First-principles data

With DFT (LDA), we obtain for Ag2 Ga1 Sn1 Sr1(010) [No. 44] (9.0 Å film) a density of electronic states g(E) within roughly 0.2 eV on either side of the Fermi level of 0.599 states/eV per atom. With DFT-HSE06, we obtain for Pd5 V1(100) [No. 65] (7.7 Å film) a density of electronic states g(E) within roughly 0.2 eV on either side of the Fermi level of 0.449 states/eV per atom, a spin polarization near the Fermi level of 47.13 % and a largest local magnetic moment (spin contribution) of 2.043 μB. With MS0, we obtain for an atomically thin sheet of S2 Se2 Sn1 V1 [No. 10] (2 layers) (remark: doubtful: the cells may differ in a second way, such as a distortion that only some of them made, so their differences needn't come from the stated change) a density of electronic states g(E) within roughly 0.2 eV on either side of the Fermi level of 0.258 states/eV per atom, a spin polarization near the Fermi level of 51.80 % and a largest local magnetic moment (spin contribution) of 1.203 μB. With DFT-r2SCAN, we obtain for the (010) surface of Y6C2N [C2/m] (5.3 Å film) a density of electronic states g(E) within roughly 0.2 eV on either side of the Fermi level of 0.982 states/eV per atom.